Simulation summary

According to r2SCAN, polar Pca2₁ HfO2 with cation-site fractions of 6.25% Al and 6.25% Ta ((001)-oriented film, ε = -2% (biaxial), one Hf28Al2Ta2O64 special quasirandom structure, monodomain, x1 along the long cell axis, x3 along P referenced to fluorite) (remark: not checked against measurements) has an elastic constant C44 of 98 GPa, an elastic constant C55 of 97 GPa and an elastic constant C66 of 136 GPa.

According to r2SCAN, polar orthorhombic (Pca21) Hf0.25Zr0.75O2 (no applied stress, random alloy modelled by one Zr24Hf8O64 SQS, single-domain, axis convention: 1 the longest axis, 3 parallel to P on the fluorite-referenced branch) (remark: not checked against measurements) has an elastic constant C44 of 89 GPa, an elastic constant C55 of 87 GPa and an elastic constant C66 of 126 GPa.